Relaxed structures from a DFT study of a free-standing 0.68 nm thick (111) film of Pt (Fm-3m); 3 atomic layers, with 7.5 Cl atoms/nm² adsorbed in an ordered layer on the top face

They can include metastable forms, forms that only their symmetry keeps from distorting, and reference structures, such as a clean host or a free molecule. Many lattices were held, and may come from another functional.

A film (1 Cl and 6 Pt atoms), relaxed in PBEsol:
7
Lattice="4.1548 2.3988 0 -1.3849 2.3988 0 0 0 19.5" pbc="T T F"
Pt -0.472 1.824 7.431
Pt 2.27 1.792 7.421
Pt 2.489 3.296 9.668
Pt 1.105 0.894 9.776
Pt -1.132 2.214 12.018
Pt 1.582 2.193 12.024
Cl 2.27 3.427 13.957

A film (1 Cl and 6 Pt atoms), relaxed in PBEsol:
7
Lattice="4.1548 2.3988 0 -1.3849 2.3988 0 0 0 19.5" pbc="T T F"
Pt -0.011 1.719 7.415
Pt 2.748 1.712 7.456
Pt 1.363 0.921 9.718
Pt 2.743 3.317 9.687
Pt -0.061 0.108 11.902
Pt 1.312 2.504 12.024
Cl 1.402 2.562 14.28
